Simulation summary

Calculations on Cl-covered Pd(110) at a coverage of 18.7 Cl atoms/nm², starting from the clean surface (0.86 nm² surface cell) with r2SCAN+rVV10 (remark: a rebuilt layer, which a real surface needn't reach; from a provisional projection; its electronic state is in doubt; r2SCAN+rVV10's magnetism here may be an artefact) yield an ICOHP_avg,before of retained Pd–Pd back bonds for surface Pd that ends up bonded to 1 added Cl of -0.83 eV and a mean ICOHP of remaining palladium–palladium back bonds after the modification at surface Pd attached to 1 added Cl of -0.98 eV.